Calculated properties

Q: What does PBEsol ΔSCF on r²SCAN+rVV10 geometries give for a C atom (bonded to 3 H and N; one of 8 alike) of intact adsorbed Sn(NMe2)4 on SiO₂ (amorphous, dried, strained and exposed Si, free OH: 1.4/nm²) (at a coverage of 0.69/nm²) (remark: not checked against measurements; one small patch, and a learned potential made the glass; the surface is metastable, as it has a lower form)?
A: The core-level C 1s binding-energy shift (relative to C bonded to 3 H and N in gaseous Sn(NMe2)4) is 0.68 eV.